Crystal & Space group & Case & Method & Remark & Effective mass of electrons [m_e] \\
\hline
CdSn4Se5 & I4/m, no. 87 & - & HSE & doubtful: the cell's symmetry or starting geometry may have kept it from a lower structure & 0.20 \\
Ta3TeI7 & P63mc, no. 186 & nanosheet, layer count 2 & HISS+SOC & doubtful & 1.46 \\
BiI2Br & P1, no. 1 & - & HSE06+D3(BJ) & - & 0.52 \\
ordered Sn0.5Ge0.5Bi2Te4 & P2/m, no. 10 & nanosheet, layer count 2 & HSE & - & 0.11 \\
In2Al3As5 & Cm & - & r2SCAN+rVV10 & - & 0.09 \\
RbSnCl2I & P-1 & - & r2SCAN+SOC & doubtful & 0.32 \\
SiP & R3m & - & r²SCAN & - & 0.31 \\
Tl3In2I5 & C2/m, no. 12 & - & GGA-PBEsol & doubtful & 0.26 \\
ordered Sr0.5Ca0.5ZnCl4 & I-4, no. 82 & - & PBEsol+D3(BJ) & - & 0.43 \\
AgLiCdSiSe2S2 & P1, no. 1 & - & optB86b-vdW & - & 0.21 \\
LiCd2GaTe4 & I-42m, no. 121 & - & r²SCAN & - & 0.16 \\
Al6PAs5 & C2, no. 5 & - & vdW-DF-cx & - & 0.30 \\
Cu2HfSe3 & P21/m & - & HLE17 & - & 0.70 \\
Sn3S5Se & P31m, no. 157 & - & HISS & - & 0.43 \\
Rb2CdSnTe4 & I-42m, no. 121 & - & r²SCAN & - & 0.36 \\
ordered GaSe0.5S0.5 & Pm, no. 6 & nanosheet, 1 monolayer & DFT-LDA & - & 0.19 \\
Sr4Sb2O & I4mm, no. 107 & - & r²SCAN & - & 0.24 \\
Sb4SSeTe4 & Cm & sheet, 1 layer & rev-vdW-DF2 & - & 0.11 \\
Ca2HgBr6 & C2/m, no. 12 & nanosheet, layer count 3 & r2SCAN+D3(BJ)-ATM & - & 0.52 \\
Bi2S2Te & R3m, no. 160 & - & mTASK & - & 0.31 \\
FeNb2O6 & C2/m, no. 12 & - & r²SCAN & - & 1.85 \\
ordered Ba2.5Sr0.5S2O & C2/m, no. 12 & - & GGA-PBEsol & - & 0.51 \\
Pb2HgS3 & C2/m, no. 12 & - & HSE & - & 0.21 \\
Al2SeS2 & Cc, no. 9 & - & HSE & - & 0.39 \\